DFT results

Compound  Symmetry  Theory  Heat of formation [eV per atom]
CeZr2Si2H  P4/mmm  DFT (PBE)  -0.70
Ca₂Ni₄GaSi₃ (calcium nickel gallium silicide)  P4mm, tetragonal  r2SCAN meta-GGA  -0.60